Simulation summary

| Crystal | Case | Theory | Result |
|---|---|---|---|
| α-cristobalite SiO2(101) with 4.9 Si-H per nm² | reaction Si-H* + Hf(MeCp)2Me(OMe) → Si-Hf(MeCp)2(OMe)* + CH4 (Hf(MeCp)2Me(OMe) = methoxo(methyl)bis(methylcyclopentadienyl)hafnium), 1.63 nm² cell | r2SCAN+rVV10 | dTS(H–C) of the bond formed in the reaction 1.49 Å; dTS(Hf–Si) of the bond formed in the reaction 3.12 Å; dTS(Si–H) of the bond cleaved in the reaction 1.78 Å; dTS(Hf–C) of the bond cleaved in the reaction 2.46 Å; lower bound on the imaginary frequency of the transition state 1060 cm⁻¹ |
| Si(100)-(2×1), with one OH and one H on each dimer, and every OH on the same side of the row | reaction O-H* + HfCp(NMe2)3 → O-Hf(NMe2)3* + CpH (HfCp(NMe2)3 = (cyclopentadienyl)tris(dimethylamido)hafnium), 1.18 nm² cell | r2SCAN+rVV10 | dTS(H–C) of the bond formed in the reaction 1.36 Å; dTS(Hf–O) of the bond formed in the reaction 2.22 Å; dTS(O–H) of the bond cleaved in the reaction 1.29 Å; lower bound on the imaginary frequency of the transition state 1041 cm⁻¹ |